DFT results

Cu4C4N4SeS3 (R3m) / HISS+SOC (remark: doubtful: it includes the strain energy of another functional's geometry) / ΔE_mix vs. R3m CuCNS and R3m CuCNSe: 1.441 meV per atom